1. wurtzite GaN, Ga-site Rh, charge +1, spin 1/2, about C1 symmetry, nucleus: Ga with 4 N at 1.94 to 1.99 Å, 3.24 Å from the atom with the most spin: DD-PBE0 on HSE06 geometries (remark: the isotropic part lacks core polarization) isotropic hyperfine parameter a(⁶⁹Ga) 27.5 MHz, ⁶⁹Ga anisotropic hyperfine parameter b (A∥ = a + 2b) 2.56 MHz
2. gas-phase ion-pair formation e⁻ + ScCl3(NMe3) → ScCl3⁻ + NMe3⁺ + e⁻: r²SCAN-D4//ωB97X-D3(BJ) (remark: not checked against measurements) thermochemical threshold Eth(0 K) 7.44 eV
3. short-circuited metal-insulator-metal stack (metal: Pt(111), insulator: wurtzite Al0.67Sc0.33N(0001)), 8 cation planes thick, ordered alloy with zigzag chains of the rarer cation, fcc Pt strained to fit the film, abrupt single-domain model, with Ti in place of the metal of the electrode's first plane at its top interface, at the top electrode: TASK on r²SCAN+rVV10 geometries (remark: the same calculation in r2SCAN+rVV10 missed its lab check; an electrode reconstructed; includes any change in the interface's bonding) Φn(P away from electrode) − Φn(P toward electrode) -0.49 eV
4. AlGa7As8 (F-43m), Al-site Mg, an ordered alloy: r²SCAN with HSE06 band edges + a hydrogenic model with r²SCAN's band mass (remark: spin-orbit coupling matters here, and is left out; this method missed its lab check) (0/-1) level relative to the valence band maximum 0.04 eV, (0/-1) level's depth below the conduction band minimum 1.45 eV
5. wurtzite AlN containing 33.3 at.% yttrium relative to total cations, (0001) film at 0% biaxial strain, one quasi-random Al32Y16N48 cell, uniform polarization reversal through the layered hexagonal structure: LDA (remark: not checked against measurements) polarization reversal barrier 305.2 meV per formula unit, reaction energy of polarization switching, E_final − E_initial, without dopant rearrangement 1.1 meV per formula unit
6. amorphous HfO2 with 6.7 × 10¹⁴ OH groups/cm², reaction O-H* + HfCp(NMe2)3 → O-Hf(C5H5)(NMe2)2* + HNMe2 (first ligand exchange), 1.19 nm² cell: r²SCAN+rVV10 (remark: one patch of a glass that a learned potential made) μ_after − μ_before for the surface in this step (per cell, outward component, without any gaseous product) -0.25 e Å
7. amorphous In-Zn oxide (In:Zn = 1:2), O atom (bonded to 1 In and 3 Zn; 2.48 Å from the defect) at an O vacancy holding one H (charge -1; as H on metal; the missing O was bonded to 5 Zn; nearest metals Zn at 1.8 Å, Zn at 1.9 Å, Zn at 2.1 Å, Zn at 2.2 Å and Zn at 2.3 Å): r²SCAN (remark: such values missed their lab check; a learned potential made the glass; it may ionize in a larger cell; metals trap two of the electrons, and in HSE06 such forms are almost never as stable as charge +1) ¹⁷O C_Q 3.39 MHz, η (EFG) 0.85
8. bare β-Si3N4(0001), surface N atom (bonded to H and 2 Si; 0.3 Å below the adsorbate-free surface's top heavy atom) beside reacted iPrOH (split into C3H7O (on Si) and H (on N)), coverage 0.67 per nm²: PBEsol ΔSCF on r²SCAN+rVV10 geometries (remark: its lab check passed, but had no case like this; the surface is metastable, as it has a lower form; other products may be lower) N 1s BE (vs. E_vac of the adsorbate-free surface, one-point calibration to experiment) 403.51 eV, EB(N 1s) − EB(substrate N 1s) 0.69 eV
9. hydrolysis of the Si–O bond of Si(CH3)2(OH)-OH (a low-k organosilicate cluster model) in aqueous solution, 3 further explicit waters, in pure water, associative path: ωB97M-V/SMD//B3LYP-D4 (remark: this method missed its lab check) ΔGRC relative to isolated reactants (T = 25 °C) 12.5 kJ mol⁻¹, ΔG‡(TS1) relative to separated reactants (Si–O formation + 3 H transfers, 25 °C) 130.9 kJ mol⁻¹, G(first intermediate, adduct) − G(separated reactants) at 25 °C 119.7 kJ mol⁻¹, Gibbs free energy of the second intermediate (adduct) relative to the separated reactants at 25 °C 136.8 kJ mol⁻¹, Gibbs energy of the third reaction intermediate (adduct) minus the summed Gibbs energies of the individual reactants at 25 °C 120.7 kJ mol⁻¹, free energy of transition state TS4 relative to the separated reactants, Si-O cleavage and transfer of 3 H, 25 °C 130.0 kJ mol⁻¹
10. Ge(001)-(2×1)-Cl surface, neutral N atom on Ge's site, 1.28 nm² cell: r²SCAN+rVV10 (remark: includes a rearrangement of the surface) average N–host bond length for N in the second atomic layer 1.95 angstrom, mean N–host bond length in the third atomic layer (between the dimer rows) 1.97 angstrom, mean N–host bond length in the fourth atomic layer (between the dimer rows) 1.97 angstrom
11. SiO2 on (1-100) 4H-SiC, Si atom (bonded to 4 O at 1.57 to 1.71 Å; 3.2 Å from the defect's centre; 2.0 Å into the amorphous SiO2 from the interface) at a Si dangling bond (backed by three C) (charge +1; 0.6 Å into the 4H-SiC from the interface) in a stack: r²SCAN ΔSCF on HSE06 geometries (remark: atoms' shifts narrowly missed their lab check; one small model of the interface; the frozen core made Si's shifts 12% too large in test molecules) Si 2p core-level shift relative to the same atom in the defect-free structure 1.24 eV
12. initially bare MgO(100) with 11.4 × 10¹⁴ O cm⁻² replaced by S, reaction O(surface) + H2S(g) → S(surface) + H2O(g), 1.41 nm² cell: RPBE//r²SCAN+rVV10 (remark: not checked against measurements; a rebuilt layer, which a real surface needn't reach; the slab may be too thin) mean ΔE_rxn from zero up to this coverage 0.59 eV, mean energy change of the reaction on going from 8.5 nm⁻² to this coverage 0.44 eV